We ran RPBE on r2SCAN geometries on Be dissolved in NiSi2 (nickel disilicide) [Fm-3m] (rich limits from the elemental reference phases or the onset of spontaneous vacancy formation, neglecting secondary compound phases) (remark: not checked against measurements) and found that its activation energy for interstitial diffusion at equilibrium under Ni-rich conditions, referenced to the most stable site is 3.99 eV and its activation energy for interstitial diffusion at equilibrium under Si-rich conditions, referenced to the most stable site is 3.52 eV.